Computed values

compound	space group	theory	remark	calculated band-gap energy [eV]	observed
Rh₂Si₃Te₃	R-3	hybrid DFT (HSE06)	-	0.93	-
Cr₂HfO₈	P-3m1	hybrid DFT (HSE06)	-	3.41	-
Cd₂₇Be₆Ga₂S₃₅	P1	r2SCANh	-	1.08	-
KSn₂Sb₂	R-3m	rev-vdW-DF2	-	0.00	-
CdAs₂	I4₁22	an optimally tuned hybrid with spin-orbit coupling	-	0.90	band gap 1.0 eV (approximate value, crystalline)
GdCu₁₈In₉Ga₈O₃₆	P-3m1	hybrid DFT (HSE06)	-	1.90	-
Cs₄In₅TaSe₁₂	I-42m	hybrid DFT (HSE06)	-	2.17	-
Ca₃Al₂P₄	C2/c	hybrid DFT (HSE06)	-	1.93	-
Ta₄Pt₅Ge₅	I-4	hybrid DFT (HSE06)	-	1.67	-
Cd₆GeTe₈	F-43m	r2SCAN+rVV10	without spin-orbit coupling	0.00	-
CsLaO₂	P6₃/mmc	hybrid DFT (HSE06)	-	4.28	-
HgIn4Ge4Si5As6	Pmn21	hybrid DFT (HSE06)	-	0.00	-